DFT results

formula & symmetry & case & functional & remark & result \\
\hline
CoTl2GeO6 & R3 & In substituting for Ge, 1 in 4 & HSE06 & - & total spin moment per cell 13 μB; max. atomic spin moment m$_s$ 2.887 μB \\
ZnCd$_2$Mg$_3$Se$_6$ & P3m1, #156 & V$_{Mg}^{0}$ (site 1 of 3), 48-atom cell & mBEEF & - & total spin moment per cell 1.984 μB; max. atomic spin moment m$_s$ 0.311 μB \\
V$_3$SrO$_7$ & Pmmn, #59 & P$_{O}$ (2-fold site), 1 in 28 & N12 & - & total spin moment per cell 11 μB; max. atomic spin moment m$_s$ 0.974 μB \\
AgNa$_4$Cl$_5$ & C2/m, #12 & Se$_{Cl}$ (site 2 of 3), 1 in 15 & r²SCAN & - & total spin moment per cell 1 μB; max. atomic spin moment m$_s$ 0.503 μB \\
V$_2$CaO$_5$ & Pmmn, #59 & Ir$_{V}$, 1 in 8 & DD-RSH-CAM & - & total spin moment per cell 0.000 μB \\
MnCu$_3$LiSe$_4$ & P$\bar{4}$3m, #215 & V$_{Li}^{0}$, 36-atom cell & HSE06 & - & total spin moment per cell 11 μB; max. atomic spin moment m$_s$ 3.971 μB \\
yttrium manganese selenide (Y$_2$MnSe$_4$) & I4$_1$/amd, no. 141 & Ga$_{Mn}$, 1 of 4 replaced & r2SCAN+rVV10 & doubtful: the moment doesn't fit the electron count, so bands are partly filled on this k-mesh & total spin moment per cell 14.89 μB; max. atomic spin moment m$_s$ 4.469 μB \\
AlGa$_6$BAs$_8$ & Pm, #6 & H$_{i}^{0}$, 32-atom cell & r²SCAN & doubtful & total spin moment per cell 0.333 μB; max. atomic spin moment m$_s$ 0.083 μB \\
Mg$_3$Rb$_2$GeP$_4$ & C222, #21 & S$_{P}$, 1 in 16 & mTASK & - & total spin moment per cell 1 μB; max. atomic spin moment m$_s$ 0.289 μB \\
OsNbSb & F$\bar{4}$3m, #216 & Os$_{i}^{0}$, 24-atom cell & LAK & doubtful: the moment doesn't fit the electron count, so bands are partly filled on this k-mesh & total spin moment per cell 1.778 μB; max. atomic spin moment m$_s$ 0.222 μB \\
PtTiO$_4$ & I4$_1$md, #109 & P$_{O}$ (next to 2 Pt and 1 Ti), 1 in 24 & GGA-PBEsol & doubtful: the moment doesn't fit the electron count, so bands are partly filled on this k-mesh & total spin moment per cell 0.788 μB; max. atomic spin moment m$_s$ 0.237 μB \\
SrCaGe & P31m & Ta substituting for Sr, 1 in 9 & GGA-PBEsol & - & total spin moment per cell 0.913 μB; max. atomic spin moment m$_s$ 0.186 μB \\
Ti$_2$Al$_2$GeO$_9$ & C2/m, #12 & Li$_{i}^{0}$, 56-atom cell & GGA-PBEsol & doubtful: the cell isn't fully relaxed & total spin moment per cell 1 μB; max. atomic spin moment m$_s$ 0.212 μB \\
L12 TiPt3 & Pm-3m & Fe substituting for Pt, 1 in 24 & GGA-PBEsol & doubtful & total spin moment per cell 0.901 μB \\
Pd$_3$V & Pm$\bar{3}$m, #221 & Be$_{Pd}$, 1 in 24 & GGA-PBEsol & doubtful & total spin moment per cell 11.02 μB \\
CoNbGe & F$\bar{4}$3m, #216 & W$_{Nb}$, 1 in 8 & HSE06 & doubtful & total spin moment per cell 0.250 μB; max. atomic spin moment m$_s$ 0.089 μB \\